Computed values

Compound	Space group	System	Functional	Remark	Formation energy [eV/atom]
Co2Cu2AlIn	P3m1	1 + 1 superlattice	SevenNet-0 (machine-learned potential)	-	0.15
HfTiNb<sub>2</sub>N<sub>4</sub> (hafnium titanium niobium nitride)	#10	-	LAK	doubtful: it includes the strain energy of another functional's geometry	-1.37
Cu<sub>2</sub>InSb (copper indium antimonide)	#31	-	r²SCAN	doubtful: it includes the strain energy of another functional's geometry	0.07
VWS2Te2	P3m1	-	vdW-DF-C09	-	-0.59
MgCdSe<sub>2</sub> (magnesium cadmium selenide)	#156	-	MACE-MPA-0+D3(BJ) (machine-learned potential)	-	-0.91
intermetallic Fe<sub>2</sub>CoNi<sub>2</sub>	#8	-	LDA	doubtful: it includes the strain energy of another functional's geometry	0.07
Na<sub>2</sub>Sb<sub>2</sub>S<sub>3</sub>Te	#8	-	MS2	doubtful: it includes the strain energy of another functional's geometry	-0.63
Cd<sub>2</sub>ZnHgS<sub>2</sub>Se<sub>2</sub>	#160	1 + 1 superlattice	r²SCAN+D4	-	-0.66
PdPtGeSi	#6	1 + 1 superlattice	GGA-PBE	-	-0.53
BaSrPt<sub>2</sub>As<sub>2</sub> (barium strontium platinum arsenide)	#164	-	GGA-PBE	doubtful: it includes the strain energy of another functional's geometry	-0.97
Li<sub>2</sub>AgSb (lithium silver antimonide)	#216	-	r²SCAN	-	-0.51
WSeTe	-	2D sheet	vdW-DF-C09	doubtful: it includes the strain energy of another functional's geometry	-0.11